First-principles data

Stillinger-Weber (force field) gives HgZn3Te4 (space group P3m1, trigonal) an isotropic shear modulus μ (Hill approximation) of 18.53 GPa, an E_Hill of 49.42 GPa, a single-crystal elastic constant C11 of 78.80 GPa, a single-crystal elastic constant C12 of 38.47 GPa, a single-crystal elastic constant C13 of 34.13 GPa and a single-crystal elastic constant C33 of 74.86 GPa.
r2SCAN+rVV10 predicts that Nb2WMoSe8 (space group Pmm2, orthorhombic) has a DOS within ~0.4 eV of E_F of 0.439 states/eV per atom.
Experimentally, unstrained BaTiO3 (Pm-3m) has a band gap of 3.41 eV (thermal gap from high-temperature equilibrium conductivity (above 600 C), conductivity minimum vs PO2). DFT (PBE) predicts that BaTiO3 (space group Pm-3m, cubic) (with the lattice vectors of PbTiO3) has a calculated E_g of 1.82 eV.
When NbS2 (R3m) is measured, the density is 4.4 g/cm³ (rhombohedral, 298 K) and a = 3.33, c = 17.81 Å (3R). PBE+D3(BJ) predicts that 3R-NbS2 (space group R3m, rhombohedral) has a calculated density of 4.700 g/cm3, an average nearest-neighbour interatomic distance of 2.464 Å, an a-axis lattice constant of 3.300 Å, a c of 17.65 Å and an average of the 6 shortest interatomic distances from the Nb site of 2.465 Å.